First-principles data

tetragonal ZnGeP$_{2}$(100)/monoclinic InGa$_{3}$N$_{4}$(010) [wurtzite (11-20)] heterointerface by r²SCAN+rVV10 with HSE06 band edges → valence band offset E$_{v}$(ZnGeP$_{2}$) − E$_{v}$(InGa$_{3}$N$_{4}$) 0.52 eV, conduction band offset E$_{c}$(ZnGeP$_{2}$) − E$_{c}$(InGa$_{3}$N$_{4}$) 0.20 eV
InAs/GaSb heterostructure, (001) orientation, at the in-plane lattice constant of AlSb by HSE06+SOC → conduction band offset E$_{c}$(GaSb) − E$_{c}$(InAs) 0.812 eV, valence band offset E$_{v}$(InAs) − E$_{v}$(GaSb) -0.521 eV, calculated energy gap of InAs 0.175 eV, calculated energy gap of GaSb 0.466 eV [measured: the interface of GaSb with InAs: conduction band offset = 0.92 eV (in size), valence band offset = 0.51 eV (in size, (100) face, InAs grown on GaSb at about 500 C, optical)]
Cr$_{3}$Si in contact with BAs(001) by r2SCAN → interface energy E$_{int}$ 1.73 J/m2
P substituting for Si at the TiN(111)/Si(111) interface, 1.95×10¹⁴ per cm² by r2SCAN (remark: the reference site may not be converged; an idealized interface; this method failed its lab check) → E$_{seg}$ (from bulk Si) -0.94 eV